{"formula": "(11-20)-oriented AgCuAl3 surface", "sg": "P3m1", "case": "film thickness 4.2 Å", "xc": "r²SCAN", "calculated VBM–CBM gap [eV]": 0.00}
{"formula": "(010)-oriented In2GaAs3 surface", "sg": "Cc", "case": "film thickness 12.6 Å", "xc": "PBEsol", "mean distance to the closest neighbouring atom [angstrom]": 2.505, "extent of the slab's atomic coordinates along the surface normal [angstrom]": 11.19, "closest atom–atom distance [angstrom]": 2.420}
{"formula": "(10-11)-oriented ilmenite NaNbO3 surface", "case": "film thickness 8.9 Å", "xc": "PBE", "IP [eV]": 6.41}
{"formula": "LiInSnO4", "sg": "Pmc2_1", "case": "neutral vacant In site, cell size N_atoms = 28", "xc": "PBE0", "calculated E_LUMO − E_HOMO [eV]": 0.000, "total spin magnetic moment of the cell [μ_B]": 3, "maximum site-projected spin moment [μ_B]": 0.505}
{"formula": "Ga2AlP2As", "sg": "Imm2", "xc": "HSE06@PBE", "calculated maximum bandgap in the neighbourhood of the Fermi energy [eV]": 2.145, "calculated E_LUMO − E_HOMO [eV]": 2.145}
{"formula": "(001)-oriented MnP-type CrP surface", "case": "film thickness 8.9 Å", "xc": "r²SCAN", "remark": "doubtful: it includes the strain energy of another functional's geometry", "surface energy per unit area [J/m²]": 1.47}
{"formula": "cubic SrTiO3", "case": "substitutional La on the Sr site, 1 of 8 replaced", "xc": "MACE-MPA-0 (machine-learned potential)", "remark": "doubtful: the cell's symmetry or starting geometry may have kept it from a lower structure", "substitutional energy [eV]": -1.46}
{"formula": "ScGeBiTe4", "sg": "R3m", "case": "Ti substituting for Sc, 1 in 4", "xc": "r2SCAN+rVV10", "total spin magnetic moment of the cell [μ_B]": 0.998, "maximum site-projected spin moment [μ_B]": 0.900}
{"formula": "h-ScN", "xc": "LDA", "E_f [eV per atom]": -2.41, "experimental value": "ScN (Fm-3m): formation enthalpy = -285 kJ/mol (298 K)"}
{"formula": "In2GaSeS3", "sg": "P3m1", "case": "substitutional Sb on the In site (6-fold site), 1 of 8 replaced", "xc": "rev-vdW-DF2", "DOS within ~0.4 eV of EF [states/eV per atom]": 0.363}
{"formula": "ZrSnS4", "sg": "P2/m", "case": "sheet, 1 layer", "xc": "LDA", "IP [eV]": 6.72}
{"formula": "beta-Y2Si2O7", "sg": "C2/m", "case": "(110) surface, 5.4 Å film", "xc": "vdW-DF-cx", "remark": "doubtful: it includes the strain energy of another functional's geometry", "surface energy per unit area [J/m²]": 1.40}
{"formula": "TiSiO4", "sg": "Cmmm", "xc": "MACE-MPA-0+D3(BJ) (machine-learned potential)", "remark": "without LO-TO splitting", "maximum zone-center phonon frequency (no LO-TO splitting) [1/cm]": 853}
{"formula": "VTaSe4", "sg": "P-6m2", "case": "neutral V vacancy, 24-atom cell, from the pure elements", "xc": "PBE+D3(BJ)", "formation energy [eV]": 3.86}
{"formula": "FeCo3", "case": "(001)-oriented slab, thickness ≈ 8 Å, indexed as {111} in the underlying cubic cell, Mn substituted for the outermost Fe", "xc": "PBEsol", "WF [eV]": 5.07}
{"formula": "Be4TeO7", "sg": "F-43m", "case": "neutral vacant Te site, cell size N_atoms = 48", "xc": "PBE", "remark": "doubtful", "total spin magnetic moment of the cell [μ_B]": 6.001}